| crystal | space group | system | theory | remark | result |
|---|---|---|---|---|---|
| BaReOs3Si4 (barium rhenium osmium silicide) | Pm | - | r²SCAN, with independent particles | - | film's extinction coefficient k at 193 nm 1.92; film's refractive index n at 193 nm 1.96; thickness for an optical density of 3 at 193 nm 55 nm |
| lanthanum oxytelluride | P-3m1 | temperature: 300 | Boltzmann equation in PET-MAD, on a structure that the potential relaxed and DFT didn't | - | mean lattice thermal conductivity at 300 K by the Boltzmann equation in a learned potential 7.30 W/(m K); lattice thermal conductivity in its best direction at 300 K by the Boltzmann equation in a learned potential 8.51 W/(m K); lattice thermal conductivity in its worst direction at 300 K by the Boltzmann equation in a learned potential 6.70 W/(m K); ratio of the best direction's lattice thermal conductivity to the worst's at 300 K by the Boltzmann equation in a learned potential 1.27; mean lattice thermal conductivity with one isotope of each element at 300 K by the Boltzmann equation in a learned potential 7.45 W/(m K); mean width of the phonons, as a share of their frequency, at 300 K by the Boltzmann equation in a learned potential 1.90 % |
| LuYGaSbO7 | C2/c | wavelength: 248, thickness: 2000, diameter: 50, bias: 3, gap: HSE06, bands: semilocal, hole mobility: 2.5 | a device simulation on DFT inputs | with an input set by hand | mobility of holes in the photodiode 2.5 cm²/(V s) |
| Pd2HfS6 (palladium hafnium sulfide) | P-3m1 | start: r²SCAN, carriers: electrons | G₀W₀@r²SCAN, with spin-orbit coupling where it matters, averaged at 300 K, over all directions | - | mean electron mass by G0W0 0.61 mₑ |
| Cd2In4Bi intermetallic | P-1 | - | r2SCAN | - | net moment 0.00 μB per atom |
| defect chalcopyrite cobalt thiogallate | - | - | r2SCAN | without scattering by spins | lattice thermal conductivity along a at 300 K by the Boltzmann equation in r2SCAN 15.35 W/(m K); lattice thermal conductivity along b at 300 K by the Boltzmann equation in r2SCAN 15.35 W/(m K); lattice thermal conductivity along c at 300 K by the Boltzmann equation in r2SCAN 19.90 W/(m K); mean lattice thermal conductivity with one isotope of each element at 300 K by the Boltzmann equation in r2SCAN 17.16 W/(m K); lattice thermal conductivity in its best direction at 300 K by the Boltzmann equation in r2SCAN 19.90 W/(m K) |
| TaNb2B2 (tantalum niobium boride) | P4/mbm | - | r2SCAN | - | bulk modulus 255 GPa |
| Rb2KBa2W2O8(AsO4) | P-1 | - | r2SCAN | - | density 4.49 g/cm³; energy above competing phases 41 meV/atom; cohesive energy 5.42 eV/atom |
| HgGaGeSi4As3 | P1 | - | r²SCAN+rVV10 | - | bulk modulus 78 GPa |
| WB6O12 | R-3 | temperature: 300 | Boltzmann equation in the hybrid HSE06 | - | mean lattice thermal conductivity at 300 K by the Boltzmann equation in HSE06 1.83 W/(m K); lattice thermal conductivity in its worst direction at 300 K by the Boltzmann equation in HSE06 1.71 W/(m K); ratio of the best direction's lattice thermal conductivity to the worst's at 300 K by the Boltzmann equation in HSE06 1.20; mean width of the phonons, as a share of their frequency, at 300 K by the Boltzmann equation in HSE06 4.92 %; share of the lattice thermal conductivity that is tunnelling between modes at 300 K by the Boltzmann equation in HSE06 24.79 % |
| Na2PdH4 (sodium palladium hydride) | I4/mmm | - | HSE06 | - | theoretical least direct gap 3.45 eV |
| MgCrIrS4 | Imma | (001) surface | r2SCAN | may be polar | surface energy 1.03 J/m² |